Calculated properties

Compound & Space group & Functional & Result \\
\hline
Ni₂Si₂Sm & #139 & r2SCAN meta-GGA & ħω_p (intraband, unscreened) 5.02 eV; minimum unscreened plasma energy over polarizations 4.57 eV; lowest plasmon energy ħω_pl 16.61 eV; LSPR quality factor −ε′/ε″ (λ = 633 nm) 0.10; opaque-surface solar absorptance α_sol 44 %; visible transmittance T_vis at a film thickness of 10 nm 45 % \\
ordered Hf₀.₇₅Zr₀.₂₅Al₂ & #160 & r2SCAN meta-GGA & ħω_p (intraband, unscreened) 2.06 eV; lowest plasmon energy ħω_pl 16.93 eV; opaque-surface solar absorptance α_sol 41 %; visible transmittance T_vis at a film thickness of 10 nm 14 %; spectral width of the hyperbolic regime 0.00 eV; mean imaginary part of the interband dielectric function from 800 to 2500 nm 38 \\